Relaxed structures from a DFT study of Ti on Hf's site next to a vacancy of O in HfSiO4 (I41/amd)

They can include metastable forms and reference structures, such as a clean host or a free molecule. Learned potentials proposed many of the starting structures, and made any amorphous part.

A periodic cell (Hf29O119Si30Ti), relaxed in DD-r2SCAN (26.9% exact exchange):
179
Lattice="9.8282 3.2761 8.9057 3.2761 -9.8282 -8.9057 -3.2761 9.8282 -8.9057" pbc="T T T"
O 0.002 1.236 -15.911
Si 0.002 0.017 -14.845
O 1.205 -3.269 -14.431
O 1.21 0.01 -13.778
Hf 3.282 -0.007 -13.356
Si -0.002 3.281 -13.357
O 3.276 -2.07 -12.929
O 3.27 2.062 -12.943
O -0.004 2.065 -12.302
O -0.002 4.473 -12.28
Hf 0.002 -0.001 -11.874
Si 3.273 3.265 -11.87
Si 3.275 -3.272 -11.848
O 2.071 -0.024 -11.453
O 4.487 -0.021 -11.454
O -2.063 6.559 -11.476
O 2.078 -3.281 -10.774
O 4.471 -3.283 -10.774
O 2.066 3.257 -10.801
O 4.48 3.259 -10.801
Si 3.279 -0.051 -10.384
Hf -0.01 3.279 -10.385
Hf 6.551 3.277 -10.387
Si 3.272 -6.451 -10.344
O 6.548 -1.21 -9.972
O -0.003 1.206 -9.977
O 6.557 1.207 -9.973
O -0.003 5.344 -9.98
O 3.274 -7.685 -9.298
O 3.278 -1.275 -9.318
O 3.277 1.156 -9.312
O 3.264 5.33 -9.326
O 3.273 -5.251 -9.218
Hf 3.281 -9.801 -8.912
Ti 3.275 -3.235 -8.888
Si 0.001 0 -8.906
Si 6.553 -0.001 -8.907
Hf 3.269 3.248 -8.902
Si -0.002 6.553 -8.915
O 1.293 -3.295 -8.474
O 5.259 -3.299 -8.475
O 1.196 3.27 -8.487
O 5.343 3.271 -8.488
O 7.762 3.285 -8.487
O 5.341 -6.533 -7.832
O 1.209 -0.005 -7.839
O 5.345 -0.009 -7.84
O 7.761 0.004 -7.838
O -1.207 6.556 -7.841
O 1.204 6.55 -7.841
Hf 3.275 -6.529 -7.407
Si 6.494 -3.279 -7.427
Hf 3.277 -0.05 -7.42
Si -0.012 3.276 -7.417
Si 6.552 3.277 -7.421
Hf 3.269 6.539 -7.425
O 3.276 -2.159 -7.066
O 3.268 2.046 -7.004
O 9.831 2.092 -7.016
O 3.266 4.465 -7.006
O 6.542 -4.489 -6.36
O 6.528 -2.072 -6.36
O 6.55 2.068 -6.353
O 6.555 4.485 -6.353
O 0.006 8.623 -6.351
O -0.006 2.071 -6.348
O -0.007 4.484 -6.346
Si 3.276 -3.457 -6.066
Hf 6.56 -6.554 -5.934
Hf 0.003 0.005 -5.938
Hf 6.552 -0.005 -5.939
Si 3.267 3.256 -5.936
Hf -0.002 6.554 -5.934
Hf 6.54 6.555 -5.934
O 4.476 -6.521 -5.53
O 2.072 -0.023 -5.529
O 4.481 -0.025 -5.531
O 8.622 0.007 -5.522
O 2.066 6.549 -5.525
O 4.477 6.544 -5.519
O 8.625 6.585 -5.531
O 2.081 -3.331 -4.923
O 4.471 -3.333 -4.924
O 8.611 -3.273 -4.867
O 2.062 3.265 -4.858
O 4.477 3.269 -4.869
O 8.621 3.282 -4.874
O 2.078 9.829 -4.873
Hf 6.531 -3.283 -4.466
Si 3.277 -0.013 -4.458
Si 9.829 0.004 -4.453
Hf 6.549 3.274 -4.453
Si 3.27 6.548 -4.451
Hf -0.007 3.294 -4.435
O 6.555 -5.355 -4.034
O 6.554 -1.212 -4.039
O 0.004 1.226 -4.025
O 6.553 1.203 -4.037
O 6.551 5.347 -4.036
O -0.003 5.358 -4.029
O 6.542 7.759 -4.038
O 9.83 -5.343 -3.38
O 3.277 -1.216 -3.391
O 9.832 -1.203 -3.385
O 3.276 1.199 -3.391
O 9.837 1.21 -3.384
O 3.266 5.342 -3.382
O 3.266 7.756 -3.385
Hf 3.276 -3.284 -3.018
Hf 9.82 -3.27 -2.961
Si 0.004 0.014 -2.966
Si 6.561 -0.005 -2.968
Hf 3.27 3.274 -2.962
Si 6.54 6.554 -2.965
Hf 3.285 9.825 -2.97
O 5.339 -3.281 -2.569
O 7.754 -3.285 -2.551
O 5.343 3.275 -2.552
O 7.758 3.275 -2.553
O 5.351 9.835 -2.553
O 11.896 -3.207 -2.515
O 1.201 3.345 -2.514
O 1.209 0.021 -1.894
O 5.354 -0.004 -1.899
O 7.769 -0.004 -1.898
O 5.333 6.554 -1.896
O 7.748 6.553 -1.896
Si 6.543 -3.288 -1.49
Hf 3.286 -0.007 -1.485
Hf 9.856 -0.001 -1.48
Si 6.551 3.276 -1.484
Hf 3.247 6.549 -1.48
Si 6.561 9.841 -1.491
O 9.831 -4.481 -1.062
O 3.276 -2.068 -1.075
O 9.817 -2.067 -1.062
O 3.271 2.068 -1.066
O 9.835 2.067 -1.065
O 3.282 4.483 -1.062
O 6.549 -2.08 -0.419
O 6.558 2.068 -0.415
O 6.545 4.484 -0.414
O 6.556 8.633 -0.419
O 6.562 11.052 -0.423
Si 9.826 -3.273 0.005
Hf 6.576 -0.006 0
Si 3.274 3.276 0.004
Hf 6.528 6.558 0.003
O 2.075 0.009 0.417
O 4.496 -0.002 0.417
O 8.676 0.006 0.409
O 4.429 6.558 0.41
O 8.607 6.555 0.421
O 8.619 -3.286 1.072
O 11.037 -3.253 1.074
O 4.482 3.266 1.072
O 8.623 3.28 1.069
Si 3.286 0.001 1.483
Si 9.886 0.001 1.479
Hf 6.555 3.276 1.484
Hf 6.555 9.84 1.48
O 6.569 -1.211 1.895
O 6.571 1.203 1.897
O 6.537 5.35 1.9
O 6.539 7.764 1.9
O 9.839 -1.209 2.545
O 9.851 1.209 2.548
O 3.279 1.209 2.551
Si 6.566 -0.004 2.967
Si 6.542 6.557 2.972
O 5.349 3.274 3.387
O 7.763 3.281 3.387
O 7.771 -0.004 4.036
O 7.752 6.553 4.044
Hf 9.851 0.002 4.44
Si 6.557 3.279 4.457
O 9.833 2.081 4.871
O 6.558 2.071 5.524
O 8.627 3.297 7.013

A periodic cell (Hf29O119Si30Ti, charge +2), relaxed in r2SCAN:
179
Lattice="9.8719 3.2906 8.956 3.2906 -9.8719 -8.956 -3.2906 9.8719 -8.956" pbc="T T T"
O 0.002 1.174 -15.993
O 1.222 -3.304 -14.516
O 1.222 -0.008 -13.842
Hf 3.304 0.018 -13.43
Si -0.003 3.282 -13.414
O 3.293 -2.049 -12.97
O 3.289 2.086 -13.013
O -0.002 2.068 -12.351
O -0.012 4.502 -12.356
Si 3.293 -3.271 -11.904
Si 3.282 3.302 -11.937
O -2.076 6.614 -11.557
O 2.075 0.022 -11.515
O 4.513 0.024 -11.519
O 2.069 3.298 -10.856
O 4.498 3.299 -10.862
O 2.119 -3.307 -10.779
O 4.466 -3.299 -10.777
Si 3.294 0.053 -10.465
Hf -0.012 3.287 -10.436
Hf 6.563 3.28 -10.433
O 6.577 -1.209 -10.033
O -0.007 1.208 -10.044
O 6.568 1.213 -10.024
O -0.01 5.356 -10.031
O 3.286 -7.804 -9.437
O 3.293 -1.2 -9.384
O 3.275 5.376 -9.377
O 3.294 1.218 -9.348
Ti 3.294 -3.007 -8.984
Hf 3.281 3.315 -8.95
Si 0.005 6.577 -8.964
Si 6.577 -0.002 -8.949
Hf 9.873 3.202 -8.898
O 1.31 -3.272 -8.551
O 5.269 -3.248 -8.543
O 1.203 3.247 -8.514
O 5.358 3.298 -8.534
O 7.794 3.286 -8.511
O 5.295 -6.547 -7.928
O 1.216 -0.018 -7.91
O 5.352 -0.005 -7.879
O 7.788 -0.006 -7.87
O -1.206 6.588 -7.879
O 1.218 6.591 -7.88
Si 6.512 -3.28 -7.476
Si 6.57 3.289 -7.452
Hf 3.299 6.594 -7.471
Hf 3.289 -6.665 -7.378
Hf 3.302 0.049 -7.432
Si -0.014 3.245 -7.443
O 3.288 -4.539 -7.231
O 3.277 -2.088 -7.112
O 9.875 2.045 -7.028
O 3.284 2.095 -7.035
O 3.282 4.521 -7.047
O 6.549 -4.507 -6.413
O 6.548 -2.074 -6.39
O 6.556 2.075 -6.376
O -0.009 4.506 -6.404
O 6.588 4.508 -6.38
O 0.019 8.68 -6.37
O -0.005 2.058 -6.298
Si 3.285 -3.361 -6.076
Hf 6.594 -6.567 -5.961
Hf 6.579 0 -5.962
Si 3.28 3.314 -5.963
Hf 0.004 6.629 -5.991
Hf 6.567 6.572 -5.966
Si 9.875 3.253 -5.947
O 4.495 -6.593 -5.552
O 2.034 0.048 -5.553
O 4.471 0.008 -5.557
O 2.073 6.599 -5.561
O 8.664 6.566 -5.554
O 8.658 -0.014 -5.549
O 4.504 6.593 -5.549
O 2.077 -3.335 -4.975
O 4.486 -3.347 -4.97
O 8.646 -3.3 -4.894
O 2.054 3.309 -4.895
O 4.49 3.306 -4.884
O 8.655 3.272 -4.886
O 2.094 9.881 -4.894
Hf 6.563 -3.289 -4.499
Si 3.258 0.009 -4.474
Si 9.88 -0.006 -4.483
Hf 6.573 3.287 -4.472
Hf -0.013 3.455 -4.54
Si 3.282 6.597 -4.478
O 6.577 -5.364 -4.071
O 6.57 -1.217 -4.066
O 6.574 1.21 -4.062
O 0.003 5.429 -4.079
O 6.578 5.373 -4.062
O 6.585 7.804 -4.061
O 9.915 -5.365 -3.391
O 3.277 -1.225 -3.427
O 9.89 -1.214 -3.399
O 3.238 1.214 -3.387
O 9.902 1.205 -3.404
O 0.002 1.496 -3.36
O 3.265 5.385 -3.397
O 3.273 7.807 -3.396
Hf 3.296 -3.295 -3.021
Hf 9.848 -3.284 -2.983
Si 6.582 -0.004 -2.986
Hf 3.294 3.309 -2.978
Hf 9.865 3.282 -2.988
Si 6.578 6.583 -2.981
Hf 3.303 9.883 -2.982
O 5.357 -3.288 -2.594
O 7.784 -3.295 -2.574
O 5.362 3.283 -2.571
O 7.792 3.285 -2.566
O 5.385 9.903 -2.578
O 11.913 -3.133 -2.535
O 1.236 3.457 -2.522
Si -0.006 2.599 -1.987
O 5.369 -0.005 -1.908
O 7.8 0.002 -1.912
O 5.359 6.584 -1.91
O 7.79 6.572 -1.901
O 1.226 -0.157 -1.831
Si 6.568 -3.284 -1.504
Hf 3.313 -0.015 -1.475
Hf 9.878 -0.014 -1.502
Si 6.574 3.282 -1.494
Hf 3.285 6.587 -1.49
Si 6.596 9.854 -1.497
O 9.903 -4.511 -1.081
O 3.311 -2.086 -1.089
O 9.843 -2.074 -1.07
O 3.254 2.076 -1.078
O 9.885 2.062 -1.096
O 3.314 4.518 -1.068
O 6.584 -2.073 -0.422
O 6.573 2.071 -0.414
O 6.559 4.494 -0.413
O 6.594 8.63 -0.435
O 6.591 11.036 -0.379
Si 9.899 -3.294 -0.007
Hf 6.606 -0.001 0.001
Si 3.256 3.295 -0.007
Si 9.871 3.278 -0.036
Hf 6.555 6.565 0.002
O 2.084 0 0.444
O 4.521 0.009 0.423
O 8.718 -0.008 0.399
O 8.641 6.528 0.443
O 4.443 6.589 0.406
O 11.152 -3.263 1.027
O 8.658 3.27 1.05
O 8.692 -3.313 1.084
O 4.464 3.274 1.087
Si 3.308 0.019 1.502
Si 9.941 -0.033 1.464
Hf 6.551 3.289 1.48
Hf 6.581 9.834 1.496
O 6.608 -1.204 1.904
O 6.613 1.224 1.912
O 6.553 5.354 1.905
O 6.563 7.776 1.9
O 9.9 1.185 2.544
O 9.904 -1.233 2.553
O 3.289 1.235 2.575
Hf 9.862 3.217 2.859
Si 6.602 0.007 2.986
Si 6.563 6.566 2.983
O 5.386 3.296 3.403
O 7.835 3.336 3.408
O 7.793 6.582 4.049
O 7.823 0.008 4.058
Hf 9.887 -0.013 4.464
Si 6.607 3.3 4.478
O 9.877 2.225 4.819
O 6.594 2.081 5.55
Si 9.874 3.207 6.081
O 8.65 3.136 7.125

A periodic cell (Hf29O119Si30Ti, charge +1, net moment 1 μB), relaxed in r2SCAN:
179
Lattice="9.8719 3.2906 8.956 3.2906 -9.8719 -8.956 -3.2906 9.8719 -8.956" pbc="T T T"
O 0 1.187 -16.024
Si 0.002 0 -14.917
O 1.225 -3.305 -14.512
O 1.218 0.005 -13.843
Hf 3.296 0.017 -13.423
Si 0.001 3.294 -13.421
O 3.294 -2.056 -12.978
O 3.29 2.083 -13.007
O 0.003 2.075 -12.349
O -0.008 4.502 -12.338
Si 3.295 -3.288 -11.925
Si 3.289 3.301 -11.937
O 2.074 0.018 -11.513
O 4.508 0.018 -11.515
O -2.077 6.617 -11.543
O 2.076 3.302 -10.855
O 4.504 3.301 -10.861
O 2.098 -3.347 -10.826
O 4.491 -3.34 -10.824
Si 3.291 0.045 -10.45
Hf -0.001 3.283 -10.444
Hf 6.57 3.276 -10.432
O 6.581 -1.219 -10.031
O -0.008 1.202 -10.044
O 6.561 1.204 -10.024
O -0.003 5.352 -10.019
O 3.288 -7.873 -9.487
O 3.291 -1.173 -9.361
O 3.293 1.236 -9.357
O 3.289 5.376 -9.371
Hf 3.289 3.312 -8.95
Si 0.016 6.575 -8.956
Hf 3.293 -3.154 -8.942
Si 6.578 -0.01 -8.948
Hf 9.87 3.234 -8.89
O 1.217 -3.3 -8.554
O 5.364 -3.274 -8.544
O 1.214 3.242 -8.515
O 5.36 3.294 -8.532
O 7.787 3.268 -8.517
O 5.269 -6.565 -7.887
O 1.204 -0.017 -7.905
O 5.358 -0.008 -7.872
O 7.791 -0.012 -7.871
O -1.198 6.588 -7.874
O 1.23 6.588 -7.875
Si 6.581 -3.289 -7.466
Si 6.572 3.281 -7.451
Hf 3.324 6.591 -7.466
Hf 3.298 0.041 -7.442
Si -0.002 3.239 -7.446
Ti 3.292 -6.677 -7.323
O 3.289 -4.502 -7.213
O 3.273 -2.064 -7.043
O 3.289 2.091 -7.037
O 9.875 2.053 -7.015
O 3.293 4.517 -7.043
O 6.587 -4.506 -6.396
O 6.574 -2.078 -6.387
O 6.562 2.068 -6.376
O 0 4.5 -6.411
O 6.585 4.495 -6.376
O 0.017 8.672 -6.368
O -0.002 2.053 -6.301
Hf 6.555 -6.574 -5.971
Si 3.285 -3.358 -6.034
Hf 6.577 -0.004 -5.961
Si 3.29 3.307 -5.963
Hf 0.014 6.624 -5.991
Hf 6.612 6.566 -5.978
O 4.473 0.017 -5.553
O 8.657 -0.012 -5.551
O 2.086 6.591 -5.556
O 4.52 6.59 -5.557
O 4.509 -6.562 -5.529
O 2.027 0.054 -5.547
O 8.658 6.596 -5.531
O 2.072 -3.339 -4.942
O 4.493 -3.349 -4.938
O 8.657 -3.297 -4.891
O 2.062 3.304 -4.899
O 4.496 3.294 -4.882
O 8.658 3.289 -4.886
O 2.086 9.872 -4.887
Hf 6.573 -3.296 -4.49
Si 3.256 0.008 -4.475
Si 9.878 -0.005 -4.483
Hf 6.578 3.287 -4.472
Hf -0.005 3.443 -4.545
Si 3.304 6.59 -4.481
O 6.586 -5.362 -4.061
O 6.565 -1.22 -4.065
O 6.574 1.209 -4.06
O 0.008 5.419 -4.104
O 6.587 5.367 -4.059
O 6.586 7.805 -4.05
O 9.909 -5.367 -3.392
O 3.279 -1.227 -3.427
O 9.871 -1.217 -3.402
O 3.238 1.211 -3.384
O 9.893 1.206 -3.405
O 0.001 1.48 -3.381
O 3.297 5.375 -3.402
O 3.291 7.8 -3.397
Hf 3.298 -3.298 -3.005
Hf 9.859 -3.287 -2.978
Si 6.572 -0.007 -2.986
Hf 3.293 3.303 -2.973
Hf 9.868 3.288 -2.994
Si 6.588 6.579 -2.983
Hf 3.295 9.877 -2.979
O 5.365 -3.29 -2.581
O 7.794 -3.294 -2.568
O 5.36 3.28 -2.566
O 7.791 3.281 -2.562
O 5.383 9.903 -2.572
O 11.923 -3.137 -2.549
O 1.233 3.448 -2.542
Si -0.003 2.582 -1.998
O 5.359 -0.006 -1.909
O 7.79 -0.004 -1.914
O 5.371 6.575 -1.91
O 7.799 6.569 -1.901
O 1.228 -0.18 -1.845
Si 6.579 -3.285 -1.497
Hf 3.298 -0.017 -1.474
Hf 9.86 -0.023 -1.504
Si 6.573 3.281 -1.491
Hf 3.307 6.574 -1.491
Si 6.593 9.862 -1.487
O 9.933 -4.515 -1.077
O 3.319 -2.091 -1.084
O 9.867 -2.084 -1.066
O 3.229 2.071 -1.072
O 9.876 2.054 -1.094
O 3.293 4.506 -1.062
O 6.588 -2.074 -0.417
O 6.562 2.069 -0.412
O 6.562 4.492 -0.411
O 6.6 8.632 -0.432
O 6.588 11.04 -0.369
Si 9.95 -3.303 0.008
Hf 6.582 -0.002 0.002
Si 3.208 3.286 0.011
Si 9.861 3.272 -0.035
Hf 6.58 6.567 0
O 2.085 -0.017 0.44
O 4.512 0.006 0.427
O 8.658 -0.014 0.406
O 8.656 6.522 0.44
O 4.504 6.584 0.413
O 8.715 -3.315 1.076
O 11.181 -3.282 1.067
O 4.444 3.272 1.08
O 8.647 3.264 1.05
Si 3.3 0.012 1.506
Si 9.873 -0.043 1.474
Hf 6.53 3.289 1.484
Hf 6.585 9.849 1.499
O 6.595 -1.208 1.911
O 6.593 1.223 1.919
O 6.567 5.354 1.91
O 6.582 7.781 1.905
O 9.875 1.181 2.545
O 9.867 -1.232 2.569
O 3.289 1.224 2.581
Hf 9.856 3.212 2.862
Si 6.59 0.005 2.991
Si 6.574 6.57 2.984
O 5.377 3.296 3.398
O 7.827 3.332 3.411
O 7.802 6.58 4.05
O 7.812 0.01 4.063
Hf 9.881 -0.02 4.475
Si 6.594 3.297 4.476
O 9.874 2.212 4.814
O 6.58 2.077 5.548
Si 9.871 3.195 6.077
O 8.642 3.113 7.11

A periodic cell (Hf29O119Si30Ti), relaxed in r2SCAN:
179
Lattice="9.8719 3.2906 8.956 3.2906 -9.8719 -8.956 -3.2906 9.8719 -8.956" pbc="T T T"
O 0.001 1.241 -16.003
Si 0.002 0.015 -14.929
O 1.212 -3.284 -14.514
O 1.217 0.009 -13.854
Hf 3.296 -0.006 -13.432
Si -0.002 3.295 -13.433
O 3.291 -2.076 -13.007
O 3.285 2.07 -13.018
O -0.004 2.072 -12.37
O -0.002 4.495 -12.347
Si 3.289 -3.286 -11.92
Hf 0.002 -0.001 -11.941
Si 3.288 3.281 -11.937
O 2.078 -0.021 -11.52
O 4.509 -0.018 -11.522
O -2.07 6.588 -11.541
O 2.073 3.273 -10.861
O 4.503 3.275 -10.86
O 2.084 -3.296 -10.84
O 4.495 -3.297 -10.84
Si 3.287 -6.484 -10.402
Si 3.294 -0.044 -10.444
Hf -0.009 3.294 -10.444
Hf 6.58 3.291 -10.445
O 6.577 -1.217 -10.031
O -0.003 1.213 -10.035
O 6.586 1.215 -10.031
O -0.003 5.365 -10.037
O 3.293 -1.274 -9.368
O 3.291 1.169 -9.363
O 3.279 5.353 -9.376
O 3.289 -7.727 -9.35
O 3.288 -5.28 -9.266
Ti 3.29 -3.246 -8.951
Si 0.002 0 -8.956
Si 6.582 -0.001 -8.957
Hf 3.284 3.265 -8.952
Si -0.002 6.582 -8.965
O 1.293 -3.309 -8.529
O 5.288 -3.312 -8.529
O 1.204 3.285 -8.537
O 5.365 3.286 -8.538
O 7.798 3.299 -8.537
O 5.363 -6.562 -7.873
O 1.216 -0.006 -7.881
O 5.366 -0.009 -7.882
O 7.797 0.003 -7.881
O -1.215 6.585 -7.883
O 1.211 6.579 -7.883
Si 6.527 -3.293 -7.469
Hf 3.292 -0.051 -7.461
Si -0.011 3.29 -7.459
Si 6.581 3.291 -7.462
Hf 3.284 6.569 -7.467
Hf 3.289 -6.563 -7.448
O 3.29 -2.166 -7.1
O 9.874 2.098 -7.057
O 3.283 2.054 -7.045
O 3.28 4.488 -7.047
O 6.571 -4.51 -6.394
O 6.559 -2.078 -6.393
O -0.006 2.077 -6.382
O 6.578 2.075 -6.387
O -0.007 4.505 -6.38
O 6.584 4.507 -6.387
O 0.005 8.659 -6.386
Si 3.291 -3.477 -6.098
Hf 6.59 -6.582 -5.967
Hf 0.003 0.004 -5.971
Hf 6.581 -0.005 -5.972
Si 3.282 3.271 -5.969
Hf -0.002 6.583 -5.969
Hf 6.569 6.584 -5.967
O 4.498 -6.552 -5.563
O 2.079 -0.023 -5.562
O 4.503 -0.024 -5.563
O 8.658 0.007 -5.555
O 2.074 6.578 -5.557
O 4.499 6.574 -5.552
O 8.661 6.611 -5.563
O 2.087 -3.344 -4.945
O 4.494 -3.346 -4.945
O 8.648 -3.288 -4.893
O 2.069 3.28 -4.883
O 4.499 3.284 -4.895
O 8.657 3.296 -4.899
O 2.085 9.873 -4.899
Hf 6.559 -3.297 -4.49
Si 3.291 -0.013 -4.483
Si 9.872 0.003 -4.478
Hf -0.006 3.307 -4.46
Hf 6.578 3.288 -4.478
Si 3.284 6.577 -4.476
O 6.584 -5.376 -4.059
O 6.583 -1.219 -4.064
O 6.581 1.211 -4.062
O -0.003 5.38 -4.056
O 6.581 5.368 -4.061
O 6.571 7.795 -4.062
O 0.004 1.233 -4.049
O 9.875 -5.364 -3.397
O 3.292 -1.224 -3.408
O 9.875 -1.211 -3.402
O 3.289 1.206 -3.408
O 9.879 1.217 -3.402
O 3.282 5.363 -3.399
O 3.281 7.793 -3.402
Hf 3.291 -3.298 -3.033
Hf 9.864 -3.285 -2.978
Si 0.004 0.013 -2.982
Si 6.589 -0.005 -2.985
Hf 3.285 3.288 -2.979
Si 6.571 6.583 -2.982
Hf 3.3 9.869 -2.987
O 5.361 -3.295 -2.584
O 7.791 -3.299 -2.567
O 5.364 3.289 -2.568
O 7.794 3.289 -2.569
O 5.372 9.877 -2.569
O 11.947 -3.224 -2.532
O 1.208 3.358 -2.531
O 1.216 0.019 -1.903
O 5.375 -0.003 -1.908
O 7.804 -0.003 -1.907
O 5.356 6.583 -1.905
O 7.786 6.582 -1.905
Si 6.573 -3.302 -1.497
Hf 3.3 -0.007 -1.493
Hf 9.897 -0.001 -1.488
Si 6.58 3.291 -1.492
Hf 3.264 6.578 -1.488
Si 6.59 9.883 -1.499
O 9.875 -4.504 -1.069
O 3.291 -2.074 -1.082
O 9.861 -2.074 -1.07
O 3.285 2.076 -1.074
O 9.879 2.074 -1.073
O 3.297 4.505 -1.07
O 6.578 -2.086 -0.419
O 6.586 2.075 -0.416
O 6.574 4.506 -0.414
O 6.585 8.668 -0.419
O 6.591 11.101 -0.423
Si 9.87 -3.287 0.005
Hf 0.005 0.024 -0.006
Hf 6.603 -0.005 0
Si 3.289 3.291 0.004
Hf 6.559 6.587 0.003
O 2.081 0.009 0.418
O 4.517 -0.002 0.417
O 8.707 0.006 0.41
O 4.456 6.587 0.411
O 8.644 6.583 0.421
O 8.655 -3.3 1.081
O 11.088 -3.267 1.083
O 4.504 3.281 1.081
O 8.659 3.295 1.077
Si 3.3 0.002 1.491
Si 9.926 0.002 1.488
Hf 6.584 3.291 1.493
Hf 6.584 9.883 1.489
O 6.597 -1.219 1.904
O 6.599 1.211 1.906
O 6.568 5.371 1.909
O 6.57 7.8 1.909
O 9.882 -1.216 2.561
O 3.293 1.217 2.567
O 9.893 1.217 2.564
Si 6.595 -0.004 2.984
Si 6.572 6.585 2.989
O 5.371 3.289 3.405
O 7.799 3.296 3.404
O 7.807 -0.004 4.061
O 7.789 6.582 4.069
Hf 9.895 0.002 4.466
Si 6.586 3.293 4.482
O 9.877 2.088 4.897
O 6.587 2.078 5.557
O 8.663 3.31 7.054
